Simulation summary

| Compound | Symmetry | Theory | Bulk modulus B_0 [GPa] |
|---|---|---|---|
| cubic DyNi₂Pb | Fm3̄m | MACE-MPA-0 (machine-learned potential) | 93 |
| trigonal BaAl₂Ti₂O₈ | P3̄ | r2SCAN | 78 |
| cubic HfIr₇ | Fm3̄m | r2SCAN | 339 |
| tetragonal Ta₃Co₂ | I4/mmm | MACE-MPA-0 (machine-learned potential) | 199 |